Simulation summary

Sr2MnPbTe4 [P2/m] | hybrid DFT (HSE06) (remark: doubtful) | electron effective mass m*: 0.29 m₀
cubic NaAuTe [F-43m] | DFT (LDA) | E_f: -0.48 eV/atom
tetragonal MgScAuPt [P4mm] | PET-MAD-S 1.6 (machine-learned potential) | lowest optical phonon frequency at Γ (imaginary shown as negative): 66.14 cm^-1
tetragonal CoPdCu2N [P4/mmm] | MACE-MPA-0 (machine-learned potential) | atomic volume: 11.3 A^3/atom